Computed values

| crystal | system | theory | remark | result |
|---|---|---|---|---|
| fully H-covered Si(111) (one terminal H per top Si) | surface Si atom (bonded to 3 Si, and to O of the adsorbate; 0.8 Å below the adsorbate-free surface's top heavy atom) beside reacted MoO2Cl2 (split into Cl2MoO (on H and Si) and O (on Si)), θ = 0.87 nm⁻² | r²SCAN+rVV10 | other products may be lower | shortest bond length Si-Si 2.31 Å; longest bond length Si-Si 2.36 Å; bond length Si-O (to the adsorbate) 1.72 Å |
| bare C54-TiSi2(001) | surface Si atom (bonded to 3 Si and 4 Ti, and to Al of the adsorbate; 0.6 Å below the adsorbate-free surface's top heavy atom) beside intact adsorbed AlMe3, coverage 0.64 per nm² | r²SCAN+rVV10 | the thin slab distorts; the surface is metastable, as it has a lower form; a bond of the surface opens | shortest bond length Si-Si 2.29 Å; longest bond length Si-Si 2.37 Å; shortest bond length Si-Ti 2.52 Å; longest bond length Si-Ti 2.93 Å; bond length Si-Al (to the adsorbate) 2.58 Å |